Computed values

r²SCAN+rVV10 run on CoSi2(111) (bare, Si-Co-Si termination), surface Si atom (bonded to 3 Co and 3 Si, and to Ta of the adsorbate; level with the adsorbate-free surface's top heavy atom) beside intact adsorbed TaCl5, areal coverage of 0.91 per square nanometer (remark: at best metastable, as a reacted form is lower) finished: shortest Si-Co bond distance = 2.23 Å, length of the longest silicon–cobalt bond = 2.24 Å, lower end of the Si–Si bond-length range = 2.58 Å, longest Si-Si bond distance = 2.60 Å, silicon–tantalum bond distance to the adsorbate = 3.17 Å